DFT results

crystal, symmetry, case, theory, remark, result
tetragonal Pt1 Ti1 Zr2, "P4/mmm, no. 123", at the lattice parameters of Zr₂TiNi, EAM (force field), -, lowest optical phonon at the zone centre (negative if imaginary) 123.2 cm⁻¹
tetragonal Cr1 Ni3 Zn2, "P4/mmm, no. 123", -, DFT (PBEsol), without LO-TO splitting, highest zone-center phonon 301 cm-1
rhombohedral ordered Hg₀.₂Mg₀.₈S₀.₂Se₀.₈, "R3m, no. 160", -, PET-OMAD-S (machine-learned potential), -, formation energy -1.04 eV/atom
Ba2SF2, P-3m1, -, vdW-DF-C09, doubtful, hole mass (harmonic mean over directions) 2.268 m_e
orthorhombic ordered Sn₀.₁Si₀.₉, "Imm2, no. 44", -, DFT (PBEsol), -, bulk modulus 86 GPa
tetragonal Ba1 N1 O1 Y1, "P4/mmm, no. 123", -, DFT-LDA, doubtful: it includes the strain energy of another functional's geometry, formation energy -2.02 eV/atom
tetragonal Ag2 Mg1 Sn1 Te4, "I-42m, no. 121", -, HSEsol, -, computed band gap 0.73 eV
orthorhombic germanium monoselenide, -, -0.5% [010] uniaxial strain, rVV10, -, lowest optical phonon at the zone centre (negative if imaginary) 23.72 cm⁻¹
monoclinic ordered CaMgSi₁.₅Ge₁.₅, "Pm, no. 6", -, PET-OMAD-S (machine-learned potential), -, formation energy -0.20 eV/atom
rhombohedral lithium indate, "R3m, no. 160", -, mBJ, -, electron effective mass 0.47 m_e
MnFeB2, Amm2, -, r2SCAN meta-GGA, -, density of states within about 0.2 eV of the Fermi level 0.354 states/eV per atom; mean Fermi velocity 4.354 10⁵ m/s; spin polarisation near the Fermi level -17.86 %; largest spin moment on one atom 2.563 μB
trigonal Br6 Pb1 Rb1 Tl1, "P312, no. 149", (11-20) in-plane biaxial strain of -0.75%, PBEsol+D3, doubtful: it relaxed to a cell whose proportions differ from the given one's by over 8%, "energy relative to the unstrained cell 0.024 meV/atom; mean in-plane stress, positive in tension -0.005 GPa"
hexagonal Ag1 O2 Sc1, "P6₃/mmc, no. 194", (0001) in-plane biaxial strain of -1%, vdW-DF-cx, -, "hole mass (harmonic mean over directions) 1.459 m_e; energy relative to the unstrained cell 1.970 meV/atom; mean in-plane stress, positive in tension -2.380 GPa"
monoclinic Hf1 O6 Si2, "Cm, no. 8", -, TPSSh, -, computed band gap 3.89 eV
trigonal Be1 K1 Li1 Te2, "P3m1, no. 156", -, r2SCAN meta-GGA, -, electron effective mass 0.22 m_e
In5P3As2, R3m, -, PET-MAD-S 1.6 (machine-learned potential), without LO-TO splitting, highest zone-center phonon 328 cm-1
rhombohedral Al3 As4 B2 Sb1, "R3m, no. 160", -, HSE06 hybrid DFT, -, formation energy -0.06 eV/atom
trigonal Ba1 Hf1 O8 V2, "P-3m1, no. 164", -, DSH, -, computed band gap 6.38 eV
trigonal In4 Se7 Sn1, "P-3m1, no. 164", -, rVV10, -, formation energy -0.46 eV/atom
rhombohedral F6 Fr1 Pt1, "R-3m, no. 166", (0001) in-plane biaxial strain of -1%, PET-MAD-S 1.6 (machine-learned potential), doubtful: it relaxed to a cell whose proportions differ from the given one's by over 8%, volume 18.3 Å³/atom
KHS, P21/m, "+2.4% biaxial strain in the (001) plane, other dimensions held", PBEsol+D3, -, "energy relative to the unstrained cell 2.685 meV/atom; mean in-plane stress, positive in tension 0.872 GPa"
tetragonal Ge2 In1 Nb1 O8, "I-4m2, no. 119", -, DFT (PBEsol), -, bulk modulus 205 GPa
rhombohedral In2 Te1, "R-3m, no. 166", at 2 GPa, SCAN+rVV10, -, density of states within about 0.2 eV of the Fermi level 0.335 states/eV per atom
orthorhombic Cd1 La1 Y1, "Cmcm, no. 63", -, DFT (PBEsol), -, volume 28.6 Å³/atom